Simulation summary

1. Y4As3Se (I4/mmm): r2SCAN G-modulus 58 GPa, E 141 GPa